Computed values

- Au adsorbed on free-standing single-layer 2H-MoSe2: rev-vdW-DF2 (remark: not checked against measurements) binding energy of the free neutral atom to the sheet (positive if bound) 0.94 eV
- Sb adatom on freestanding monolayer 1T-HfS2: r²SCAN+rVV10 (remark: not checked against measurements) binding energy of the free neutral atom to the sheet (positive if bound) 0.52 eV
- in-layer sulfur interstitial in freestanding single-layer 2H-WS2 biaxially stretched by 2%: rev-vdW-DF2 (remark: the same atoms are lower as another defect; not checked against measurements) binding energy of the free neutral atom to the sheet (positive if bound) -2.26 eV
- in-layer tungsten interstitial in freestanding single-layer 2H-WSe2 biaxially stretched by 2%: HSE06 (remark: the same atoms are lower as another defect; not checked against measurements) binding energy of the free neutral atom to the sheet (positive if bound) 3.37 eV
- an adatom of Sn on free-standing monolayer 1T-SnS2: HSE06 (remark: depends on the cell's size; not checked against measurements) binding energy of the free neutral atom to the sheet (positive if bound) 2.17 eV